First-principles data

Ba2AgInO4 in P4/mmm was studied in r2SCAN, where its net spin moment equals 0.0 μB per atom.

Within r2SCAN, Li6MgO4 in Fd-3m is found to have a net spin moment of 0.0 μB per atom.